DFT results

| formula | symmetry | system | method | remark | directionally averaged hole effective mass (harmonic mean) [m_e] |
|---|---|---|---|---|---|
| Al2BN3 | P3m1, trigonal | pressurized to 8 GPa | DFT (r2SCAN) | - | 0.822 |
| Zn4S3Se | Pm | - | DFT-PBEsol | - | 0.367 |
| SrBiCuSe3 | Cmcm, orthorhombic | same cell size and shape as SrBiCuS3 | PBE+D3(BJ) | - | 0.279 |
| Sr2BiTaO6 | R-3, rhombohedral | - | DFT (r2SCAN) | - | 0.472 |
| AlInGa2O6 | R3, rhombohedral | same cell size and shape as ScInGa2O6 | DFT-PBE | doubtful | 1.835 |
| AlYO3 | P3m1, trigonal | - | DFT-PBE | - | 1.307 |
| Mg2SnGeO6 | R3, rhombohedral | - | DFT-PBEsol | - | 2.057 |
| K4CdAs2 | R-3m, rhombohedral | - | DFT (r2SCAN) | - | 2.046 |